Computed values

| Compound | Space group | Theory | Result |
|---|---|---|---|
| Zr3S | #86 | DFT-r2SCAN | ρ_0λ 37.5 10⁻¹⁶ Ω m²; resistivity–mean free path product along the most favorable axis 34.8 10⁻¹⁶ Ω m²; product of bulk resistivity and mean free path along the least favourable axis 39.0 10⁻¹⁶ Ω m²; charge-current spin polarization P_j (majority spin positive) 0.00 % |
| Y3Ge3Si2 | #43 | DFT-r2SCAN | ρ_0λ 30.2 10⁻¹⁶ Ω m²; resistivity–mean free path product along the most favorable axis 20.5 10⁻¹⁶ Ω m²; product of bulk resistivity and mean free path along the least favourable axis 46.2 10⁻¹⁶ Ω m²; charge-current spin polarization P_j (majority spin positive) 0.00 % |
| Ta3Si | #86 | DFT-r2SCAN | ρ_0λ 38.6 10⁻¹⁶ Ω m²; resistivity–mean free path product along the most favorable axis 35.1 10⁻¹⁶ Ω m²; product of bulk resistivity and mean free path along the least favourable axis 40.6 10⁻¹⁶ Ω m²; charge-current spin polarization P_j (majority spin positive) 0.00 % |
| KIr2O6 | P-31m | DFT-r2SCAN | ρ_0λ 114.5 10⁻¹⁶ Ω m²; resistivity–mean free path product along the most favorable axis 76.4 10⁻¹⁶ Ω m²; charge-current spin polarization P_j (majority spin positive) 0.00 % |
| GdCo3Si2 | #74 | DFT-r2SCAN | ρ_0λ 31.2 10⁻¹⁶ Ω m²; resistivity–mean free path product along the most favorable axis 18.6 10⁻¹⁶ Ω m²; product of bulk resistivity and mean free path along the least favourable axis 48.5 10⁻¹⁶ Ω m²; charge-current spin polarization P_j (majority spin positive) 22 % |
| FeAlSi | P4mm | DFT-r2SCAN | ρ_0λ 16.7 10⁻¹⁶ Ω m²; resistivity–mean free path product along the most favorable axis 15.9 10⁻¹⁶ Ω m²; product of bulk resistivity and mean free path along the least favourable axis 18.6 10⁻¹⁶ Ω m²; charge-current spin polarization P_j (majority spin positive) 0.00 % |
| Rh2SnSb | #26 | r2SCAN+rVV10 | ρ_0λ 29.3 10⁻¹⁶ Ω m²; resistivity–mean free path product along the most favorable axis 16.5 10⁻¹⁶ Ω m²; product of bulk resistivity and mean free path along the least favourable axis 54.9 10⁻¹⁶ Ω m²; charge-current spin polarization P_j (majority spin positive) 0.00 % |
| β-NiAl | - | DFT-r2SCAN | ρ_0λ 7.3 10⁻¹⁶ Ω m²; resistivity–mean free path product along the most favorable axis 7.3 10⁻¹⁶ Ω m²; product of bulk resistivity and mean free path along the least favourable axis 7.3 10⁻¹⁶ Ω m²; charge-current spin polarization P_j (majority spin positive) 0.00 % |
| V6Mo5Fe | #71 | DFT-r2SCAN | ρ_0λ 8.5 10⁻¹⁶ Ω m²; resistivity–mean free path product along the most favorable axis 7.3 10⁻¹⁶ Ω m²; product of bulk resistivity and mean free path along the least favourable axis 9.7 10⁻¹⁶ Ω m²; charge-current spin polarization P_j (majority spin positive) -24 % |
| TaNiAs | Pnma | r2SCAN+rVV10 | ρ_0λ 49.9 10⁻¹⁶ Ω m²; resistivity–mean free path product along the most favorable axis 45.9 10⁻¹⁶ Ω m²; product of bulk resistivity and mean free path along the least favourable axis 52.5 10⁻¹⁶ Ω m²; charge-current spin polarization P_j (majority spin positive) 0.00 % |
| Zr3Si | #86 | DFT-r2SCAN | ρ_0λ 31.0 10⁻¹⁶ Ω m²; resistivity–mean free path product along the most favorable axis 24.8 10⁻¹⁶ Ω m²; product of bulk resistivity and mean free path along the least favourable axis 35.4 10⁻¹⁶ Ω m²; charge-current spin polarization P_j (majority spin positive) 0.00 % |
| HfTiZnN | #63 | DFT-r2SCAN | ρ_0λ 16.9 10⁻¹⁶ Ω m²; resistivity–mean free path product along the most favorable axis 10.3 10⁻¹⁶ Ω m²; product of bulk resistivity and mean free path along the least favourable axis 29.3 10⁻¹⁶ Ω m²; charge-current spin polarization P_j (majority spin positive) 0.00 % |
| InTi4N3 | #194 | DFT-r2SCAN | ρ_0λ 45.7 10⁻¹⁶ Ω m²; resistivity–mean free path product along the most favorable axis 37.3 10⁻¹⁶ Ω m²; product of bulk resistivity and mean free path along the least favourable axis 51.6 10⁻¹⁶ Ω m²; charge-current spin polarization P_j (majority spin positive) 0.00 % |
| Hg4In5Te | #12 | r2SCAN+rVV10 | ρ_0λ 13.5 10⁻¹⁶ Ω m²; resistivity–mean free path product along the most favorable axis 12.2 10⁻¹⁶ Ω m²; product of bulk resistivity and mean free path along the least favourable axis 16.9 10⁻¹⁶ Ω m²; charge-current spin polarization P_j (majority spin positive) 0.00 % |
| PbNi2InO6 | #146 | DFT-r2SCAN | ρ_0λ 38.6 10⁻¹⁶ Ω m²; resistivity–mean free path product along the most favorable axis 33.5 10⁻¹⁶ Ω m²; product of bulk resistivity and mean free path along the least favourable axis 41.8 10⁻¹⁶ Ω m²; charge-current spin polarization P_j (majority spin positive) 100 % |
| MnIr5 | #10 | r2SCAN+rVV10 | ρ_0λ 8.5 10⁻¹⁶ Ω m²; resistivity–mean free path product along the most favorable axis 6.5 10⁻¹⁶ Ω m²; product of bulk resistivity and mean free path along the least favourable axis 15.7 10⁻¹⁶ Ω m²; charge-current spin polarization P_j (majority spin positive) 0.00 % |
| Sr2Zn5Si3 | #99 | DFT-r2SCAN | ρ_0λ 22.6 10⁻¹⁶ Ω m²; resistivity–mean free path product along the most favorable axis 17.1 10⁻¹⁶ Ω m²; product of bulk resistivity and mean free path along the least favourable axis 62.8 10⁻¹⁶ Ω m²; charge-current spin polarization P_j (majority spin positive) 0.00 % |
| GeSb3Se6 | #146 | DFT-r2SCAN | ρ_0λ 61.8 10⁻¹⁶ Ω m²; resistivity–mean free path product along the most favorable axis 51.2 10⁻¹⁶ Ω m²; product of bulk resistivity and mean free path along the least favourable axis 105.7 10⁻¹⁶ Ω m²; charge-current spin polarization P_j (majority spin positive) 0.00 % |
| MnPd4Au4 | #139 | DFT-r2SCAN | ρ_0λ 11.2 10⁻¹⁶ Ω m²; resistivity–mean free path product along the most favorable axis 10.7 10⁻¹⁶ Ω m²; product of bulk resistivity and mean free path along the least favourable axis 12.3 10⁻¹⁶ Ω m²; charge-current spin polarization P_j (majority spin positive) 15 % |
| MnNi6Ge | #123 | DFT-r2SCAN | ρ_0λ 11.0 10⁻¹⁶ Ω m²; resistivity–mean free path product along the most favorable axis 11.0 10⁻¹⁶ Ω m²; product of bulk resistivity and mean free path along the least favourable axis 11.0 10⁻¹⁶ Ω m²; charge-current spin polarization P_j (majority spin positive) 49 % |
| Sc3AsSe2 | Immm | DFT-r2SCAN | ρ_0λ 14.4 10⁻¹⁶ Ω m²; resistivity–mean free path product along the most favorable axis 11.8 10⁻¹⁶ Ω m²; product of bulk resistivity and mean free path along the least favourable axis 18.4 10⁻¹⁶ Ω m²; charge-current spin polarization P_j (majority spin positive) 0.00 % |
| Cu3SiTe4 | #121 | r2SCAN+rVV10 | ρ_0λ 24.2 10⁻¹⁶ Ω m²; resistivity–mean free path product along the most favorable axis 23.4 10⁻¹⁶ Ω m²; product of bulk resistivity and mean free path along the least favourable axis 26.0 10⁻¹⁶ Ω m²; charge-current spin polarization P_j (majority spin positive) 0.00 % |
| YThCo4B4 | #123 | DFT-r2SCAN | ρ_0λ 17.8 10⁻¹⁶ Ω m²; resistivity–mean free path product along the most favorable axis 12.7 10⁻¹⁶ Ω m²; product of bulk resistivity and mean free path along the least favourable axis 22.3 10⁻¹⁶ Ω m²; charge-current spin polarization P_j (majority spin positive) 0.00 % |
| La2CoSb4 | #115 | DFT-r2SCAN | ρ_0λ 24.1 10⁻¹⁶ Ω m²; resistivity–mean free path product along the most favorable axis 16.5 10⁻¹⁶ Ω m²; product of bulk resistivity and mean free path along the least favourable axis 285.5 10⁻¹⁶ Ω m²; charge-current spin polarization P_j (majority spin positive) 0.00 % |